When nitrogen hopping between interstitial positions in tantalum silicide (TaSi$_2$) (P6$_2$22, No. 180) (N surrounded by 3 Si and 1 Ta at the rate-determining saddle point for three-dimensional diffusion) is calculated with r²SCAN, the lower N vibrational frequency ħω normal to the jump path in a rigid host lattice is 62 meV and the energy ħω of the higher of the two N modes transverse to the diffusion path (frozen lattice) is 93 meV.